crystal & symmetry & method & remark & E$_{form}$ [eV/atom] \\
\hline
PbCd2SSe2 & Cm & r2SCAN meta-GGA & - & -0.7 \\
Ru3Pd3Al5Ga & Cmm2 & MS-PBEl & doubtful: it includes the strain energy of another functional's geometry & -0.9 \\
Nb3CrC2N2 & P3m1 & MS-B86bl & doubtful: it includes the strain energy of another functional's geometry & -0.5 \\
tetragonal Cu$_{4}$Ga & I$\bar{4}$2m, No. 121 & DFT (PBEsol) & - & 0.2 \\
rhombohedral ordered Hg$_{0.8}$Cd$_{0.2}$Se$_{0.4}$Te$_{0.6}$ & R3m, No. 160 & DFT-LDA & doubtful: it includes the strain energy of another functional's geometry & -0.2 \\
monoclinic AgCaPdSn$_{2}$ & C2, No. 5 & r2SCAN meta-GGA & - & -0.5 \\
Pb2Cd2S3Te & Amm2 & DFT (PBEsol) & - & -0.4 \\
hexagonal GaUZn & P6$_{3}$/mmc, No. 194 & r2SCAN meta-GGA & doubtful & -0.2 \\